DFT results

Q: What does MACE-MPA-0 (machine-learned potential) give for the Ag_Hg defect (site 1 of 3) in ordered Cd0.625Hg0.375Se0.5Te0.5 (space group Pm) (1 in 6)?
A: The substitution energy is 0.11 eV.

Q: What does vdW-DF-cx give for the Fe_Pb defect (3-fold site) in Pb3O4 (space group P42/mbc) (1 in 12) (remark: doubtful: it includes the strain energy of another functional's geometry)?
A: The substitution energy is 0.99 eV.

Task: estimate the PBEsol result for the Cr_Ag defect in chalcopyrite AgGaS2 (1 in 8).
Answer: substitution energy 0.77 eV

Q: What does r2SCAN give for Te substituting for Ta in Ba2LaTaO6 (space group R-3) (1 in 4) (remark: doubtful)?
A: The substitution energy is 8.06 eV.

Q: What does HSE06 give for the Cl_S defect (site 1 of 3) in Sr2Hf3S8 (space group C2/m) (1 in 16)?
A: The substitution energy is 0.73 eV.

Task: estimate the r2SCAN+SOC result for Sn substituting for Mg (next to 2 Ca and 10 Mg) in CaMg14Hf (space group P-6m2) (1 in 28) (remark: doubtful: it includes the strain energy of another functional's geometry).
Answer: substitution energy -0.90 eV

Q: What does vdW-DF3-opt1 give for the Zn_Cu defect in CaLaCuSe2Te (space group Cmcm) (1 in 6)?
A: The substitution energy is 0.47 eV.

Q: What does LDA give for Tl substituting for In in AgZnInSe3 (space group Cm) (1 in 6) (remark: doubtful: it includes the strain energy of another functional's geometry)?
A: The substitution energy is 0.93 eV.